According to r²SCAN+rVV10, the reaction O-WF5* + iPrOH → O-WF4(OiPr)* + HF (co-reactant's ligand exchange; following O-H* + WF6 → O-WF5* + HF; the grafted W is bonded to one O of the surface) on α-cristobalite SiO₂(101) surface with 4.9 single silanol groups/nm² (periodic cell with a 1.63 nm² cross section) has a top of the slab's occupied states referenced to vacuum after the step once any gaseous product has left of -7.99 eV, a slab ε_LUMO referenced to the vacuum level (after the step, any evolved gas removed) of -4.24 eV and a μ_after − μ_before for the surface in this step (per cell, outward component, without any gaseous product) of 0.38 e Å.